We ran r²SCAN on LaCu2Al4 (Pnma) and found that its mean Bader basin volume V_Bader of La is 23.2 Å^3, its mean Bader basin volume V_Bader of Cu is 24.4 Å^3 and its mean Bader basin volume V_Bader of Al is 13.1 Å^3.

When Br5Cs2RbSr (Immm, no. 71) is calculated with r²SCAN+rVV10, the 5p orbital population per Cs atom (occupied states) is 6.0, the Cs 5p-band center vs. VBM (occupied states) is -6.76 eV, the 4p orbital population per Rb atom (occupied states) is 6.0, the Rb 4p-band center vs. VBM (occupied states) is -10.05 eV, the 4p orbital population per Br atom (occupied states) is 5.8 and the Br 4p-band center vs. VBM (occupied states) is -0.93 eV.

When La6Rh2Sn (C2/m, no. 12) is calculated with r²SCAN, the unscreened free-electron (Drude) plasma energy is 2.86 eV, the minimum unscreened plasma energy over polarizations is 2.69 eV, the lowest-energy plasmon is 10.99 eV, the −ε′/ε″ (633 nm) is 0.11, the absorptance averaged over the solar spectrum in the opaque limit is 41 % and the visible light transmission (VLT) through a 10 nm film is 24 %.

When CsGeKSSe2 (C2/m, no. 12) is calculated with r²SCAN+rVV10, the principal component of the electric field gradient at the cesium site is 4.28 ×10²¹ V/m², the EFG asymmetry (Cs) is 0.47, the absolute value of eQV_zz/h at the cesium nucleus is 0.355 MHz, the position of the highest-frequency peak in the cesium NQR spectrum is 0.074 MHz, the principal component of the electric field gradient at the potassium site is -0.85 ×10²¹ V/m² and the EFG asymmetry (K) is 0.58.

We ran r²SCAN+U on Cl9Cu2NiRb3 (P-3m1, no. 164) and found that its spin polarization at the Fermi level is -100 %.

We ran r²SCAN on CoNi4Rh4 (I4/mmm, no. 139) and found that its magnetic moment per atom is 1.0 μ_B/atom.

We ran r²SCAN on Bi2HfMgPt2 (I-42d, no. 122) and found that its formation energy from the elements is -0.7 eV per atom.

When AgIn4Sr (Cmcm, no. 63) is calculated with r²SCAN, the elastic modulus c44 is 18.0 GPa, the elastic modulus c55 is 33.2 GPa and the elastic modulus c66 is 14.8 GPa.

We ran r²SCAN on 3R-AgO2Sc and found that its formation energy from the elements is -2.5 eV per atom.

We ran r²SCAN on InMnTa6 (Pm-3, no. 200) and found that its density of states at the Fermi energy including spin-orbit interaction is 0.64 per eV per atom.

We ran r²SCAN on Fe4P2Th (Pnnm, no. 58) and found that its Th 6d PDOS at E_F (states/eV/Th atom) is 0.29, its Th 5f PDOS at E_F (states/eV/Th atom) is 0.20, its Fe 3d PDOS at E_F (states/eV/Fe atom) is 0.59 and its P 3p PDOS at E_F (states/eV/P atom) is 0.12.

We ran r²SCAN on Ag3F6In (R-3c, no. 167) and found that its shortest In–F distance is 2.08 Å and its shortest Ag–F distance is 2.39 Å.